DFT results

Crystal & Space group & System & Functional & Remark & Lowest principal component of the activation elastic dipole tensor, transition state minus the orientation average of the ground state (positive if the crystal expands) [eV] & Middle eigenvalue of ΔP = P_saddle − ⟨P_ground state⟩, with ⟨ ⟩ the average over orientations (positive for lattice expansion) [eV] & Maximum eigenvalue of the elastic dipole difference P_saddle − ⟨P_gs⟩, with ⟨ ⟩ the average over orientations (positive = expansive) [eV] \\
\hline
cubic Sc2O3 & Ia-3 & Zn migration by the interstitial mechanism, path: the lowest for long-range travel, charge +2 & r2SCAN meta-GGA & not checked against measurements & -1.4 & 8.7 & 10.7 \\
3C-carborundum & - & Pt diffusing interstitially, path: the lowest for long-range travel, charge +2 & r2SCAN meta-GGA & a rival form or path lies close; not checked against measurements & -31.3 & 0.5 & 12.0 \\
cubic gallium(III) phosphide & - & He diffusing interstitially, path: the lowest for long-range travel, charge 0 & HSE06 hybrid DFT & not checked against measurements & -2.5 & 3.2 & 3.2 \\
fcc nickel & - & Co–vacancy pair moving on the Ni sublattice, path: the lowest for long-range travel & DFT (PBEsol) & a rival form or path lies close; the same calculation in RPBE missed its lab check & -0.5 & -0.3 & 8.2 \\
rhombohedral lanthanum aluminum oxide & - & S–vacancy pair moving on the O sublattice, path: the lowest for long-range travel, charge +2 & DFT (PBEsol) & rough, as the host's stress is far from linear; a rival form or path lies close; an unconfirmed saddle; not checked against measurements & -12.8 & 7.2 & 13.3 \\
ZrSiO4 & I41/amd & Cu migration by the interstitial mechanism, path: the lowest for long-range travel along one line, charge +2 & HSE06 hybrid DFT & the supercell may bias an open shell's anisotropy; not checked against measurements & -0.3 & 1.5 & 2.0 \\
cubic BAs & F-43m & La migration by the vacancy mechanism, path: the lowest for long-range travel, on B's site, paired with a vacancy of B, charge -3 & DFT (PBEsol) & not checked against measurements & -5.3 & -2.4 & 3.0 \\
cubic yttrium(III) oxide & #206 & P diffusing interstitially, path: the lowest for long-range travel, charge -1 & HSE06 hybrid DFT & a rival form or path lies close; not checked against measurements & -4.2 & 1.8 & 13.6 \\
θ-aluminium oxide & #12 & Ar diffusing interstitially, path: the lowest for long-range travel along one line, charge 0 & r2SCAN meta-GGA & not checked against measurements & -5.8 & -0.2 & 7.3 \\
bromellite (beryllia) & - & Ni–vacancy pair moving on the Be sublattice, path: the lowest for long-range travel within one plane, charge -2 & r2SCAN meta-GGA & a rival form or path lies close; the supercell may bias an open shell's anisotropy; not checked against measurements & -5.4 & -0.8 & 12.5 \\